In<sub>2</sub>RhCoO<sub>8</sub> (#2) / r2SCAN meta-GGA / Co–neighbour distance averaged over the 6 closest atoms 1.860 Å
Ni<sub>2</sub>Co<sub>2</sub>PdPt (#44) / r2SCAN meta-GGA / Co–neighbour distance averaged over the 6 closest atoms 2.351 Å